DFT (r2SCAN) gives InAu$_{2}$Tb$_{2}$ (P4/mbm, no. 127) a plasma energy (a) of 2.9 eV and a plasma energy (c) of 5.2 eV.